According to r²SCAN+rVV10, the etch step (*O)3Zr(OH) + HCl(g) → (*O)3ZrCl + H2O(g) (HCl replacing OH; Zr in place of the reacting Si atom) on (101)-oriented α-cristobalite SiO$_{2}$ with 4.9 single surface silanol groups per square nanometer (1.63 nm² cell) (remark: the saddle covers only a later part of the step; the saddle may be that of another motion) has a Zr-Cl distance at the transition state (a bond that the reaction forms) of 2.40 Å, a O-H distance at the transition state (a bond that the reaction forms) of 0.97 Å, a scissile Cl–H bond length in the transition structure of 4.01 Å and a scissile Zr–O bond length in the transition structure of 3.97 Å.